r2SCAN+rVV10 predicts that a single In adatom on Si(100)-(2×1), with one H on each dimer atom (remark: this method missed its lab check on barriers; may depend on the cell and k-mesh) has a lowest-barrier direction's hop activation energy of 0.262 eV and an Ed (hopping, second easiest direction) of 0.338 eV.

harmonic transition-state theory on rev-vdW-DF2 gives the reaction Rh(EtCp)(chd)* → Rh(cyclo[C(CHCH3)CHCHCHCH])(chd)* + H* on Rh(111) precovered with 7.6 CO per nm² (1.57 nm² cell, chd: 1,3-cyclohexadiene) (remark: this method missed its lab check on clean surfaces' barriers; any barrier to entering the layer is left out; may be too fast, as any rise to the separated fragments isn't counted) a log10 of the reactive uptake coefficient at 300 °C, excluding site blocking by the layer of 0.0.